Computed values

crystal  symmetry  case  theory  remark  result
AlN(0001), with NH2 on three in four of the top Al atoms and NH3 on the rest  -  surface N atom (bonded to 2 H and Al; accepting 3 H bonds from N, donating 2 H bonds to N; level with the surface's top heavy atom; one of 9 alike)  r2SCAN ΔSCF on r2SCAN+rVV10 geometries  its lab check passed, but had no case like this; the slab has an unscreened polarization field; the slab's own field lowers the top's lines by roughly 0.55 eV against the substrate's  XPS chemical shift of N 1s from the substrate component 0.80 eV; N 1s BE shift from the substrate line (initial-state part only) -0.11 eV
α-cristobalite SiO2 (101) with silanol number α_OH = 4.9 nm⁻² (single silanols)  -  N atom (in a molecule with no bond to the surface; bonded to 2 H and C; accepting an H bond from O, donating an H bond to O) of intact adsorbed (3-aminopropyl)triethoxysilane, surface coverage 0.61 nm⁻²  PBEsol ΔSCF on r2SCAN+rVV10 geometries  not checked against measurements  core-level N 1s binding-energy shift (relative to N bonded to 2 H and C in gaseous APTES) 0.41 eV
Si3N4 on the polar faces of Al0.25Ga0.75N  -  N atom (bonded to 1 H at 1.02 Å and 3 Si at 1.79 to 1.91 Å; 3.4 Å from the defect's centre; 3.2 Å into the amorphous Si3N4 from the interface at the metal face (0001) of Al0.25Ga0.75N) at an N vacancy (charge 0; spin moment 1 μB; 3.4 Å into the amorphous Si3N4 from the interface at the metal face (0001) of Al0.25Ga0.75N) in a stack  HSE06 ΔSCF  atoms' shifts narrowly missed their lab check; one small model of the interface; the mean of any spin-split line  N 1s CLS vs. the same atom with the defect absent 2.19 eV
fluorinated monoclinic HfO2(-111) with a surface F density of 18.3 × 10¹⁴ cm⁻²  -  N atom (bonded to 2 C and Si, and to Hf of the surface) of intact adsorbed SiMe3(NMe2), surface coverage 0.76 nm⁻²  PBEsol ΔSCF on r2SCAN+rVV10 geometries  not checked against measurements; the surface is metastable, as it has a lower form; a bond of the surface opens  N 1s CLS (reference: N bonded to 2 C and 1 Si in gaseous TMSDMA) 2.78 eV
wurtzite GaN  #186  platinum interstitial, charge 0, atom: N with 4 Ga at 1.86 to 1.97 Å, 3.2 Å from the defect  PBEsol ΔSCF on r2SCAN geometries  such values missed their lab check  N 1s core-level shift (CLS) referenced to the ideal bulk crystal 0.19 eV
β-Si3N4(0001) termination carrying 6.0 NH2 + 6.0 NH per nm²  -  N atom (in Cl2H2NZr; bonded to 2 H and Zr) of the adsorbed product of the step N-ZrCl3* + NH3 → N-ZrCl2(NH2)* + HCl (earlier: ZrCl4 binds at N-H and loses Cl as HCl), surface coverage 0.67 nm⁻²  PBEsol ΔSCF on r2SCAN+rVV10 geometries  not checked against measurements; the product may have lower forms  XPS chemical shift of N 1s vs. N bonded to 3 H in NH3(g) -4.56 eV
clean (110) surface of molybdenum  -  N atom (bonded to 2 C, and to Mo of the surface) of intact adsorbed 1,2,4-triazole, surface coverage 0.89 nm⁻²  RPBE ΔSCF on r2SCAN+rVV10 geometries  not checked against measurements  core-level N 1s binding-energy shift (relative to N bonded to 2 C in gaseous triazole, after adding the adsorbate-free surface's work function) -2.26 eV
monoclinic ZrO2  P21/c  N on O's site next to Si on Zr's site, charge +3, on the O site with 3 Zr at 2.05 to 2.16 Å, atom: N with 2 O at 1.41 to 1.45 Å, 1 Si at 1.82 Å and 1 Zr at 2.57 Å, part of the defect  HSE06 ΔSCF on r2SCAN geometries  such values missed their lab check  ΔE_B(N 1s) relative to N_O (q = -1) 6.75 eV
(2×2)-O/Ru(0001) (0.25 ML, hcp hollow)  -  N atom (bonded to H and 2 C) of intact adsorbed imidazole, surface coverage 0.99 nm⁻²  r2SCAN ΔSCF on r2SCAN+rVV10 geometries  not checked against measurements; the hole is probably overscreened in this small cell  core-level N 1s binding-energy shift (relative to N bonded to H and 2 C in gaseous imidazole, after adding the adsorbate-free surface's work function) -0.25 eV; final-state (screening) part of the N 1s shift (relative to N bonded to H and 2 C in gaseous imidazole, after adding the adsorbate-free surface's work function) -2.17 eV
clean α-Al2O3(0001) slab  -  N atom (bonded to 2 H and C, and to Al of the surface) of intact adsorbed aniline, surface coverage 0.73 nm⁻²  r2SCAN ΔSCF on r2SCAN+rVV10 geometries  not checked against measurements  N 1s photoemission binding-energy shift ΔE_b from the N site bonded to 2 H and C in an isolated aniline molecule 1.70 eV; initial-state part of the N 1s shift (relative to N bonded to 2 H and C in gaseous aniline) 2.57 eV; final-state (screening) part of the N 1s shift (relative to N bonded to 2 H and C in gaseous aniline) -0.87 eV
diamond cubic Si  #227  complex formed by substitutional boron and substitutional nitrogen, charge 0, atom: N with 3 Si at 1.84 Å, part of the defect  r2SCAN ΔSCF  such values missed their lab check; one k-point can split like atoms by about 0.3 eV  ΔE_B(N 1s) relative to N_Si (q = -1) 0.68 eV; initial-state component of the N 1s XPS chemical shift, referenced to nitrogen substituting for silicon in the -1 charge state 0.57 eV; final-state contribution to the N 1s core-level shift relative to N on the Si site in charge state -1 0.11 eV
monoclinic Ga2O3  -  nitrogen interstitial, charge -1, on the O site with 3 Ga at 1.84 to 1.94 Å, atom: N with 1 O at 1.44 Å and 3 Ga at 1.91 to 1.99 Å, part of the defect  r2SCAN ΔSCF  such values missed their lab check  ΔE_B(N 1s) relative to N_O (q = -1) 2.44 eV; initial-state component of the N 1s XPS chemical shift, referenced to nitrogen substituting for oxygen in the -1 charge state 2.26 eV; final-state contribution to the N 1s core-level shift relative to N on the O site in charge state -1 0.18 eV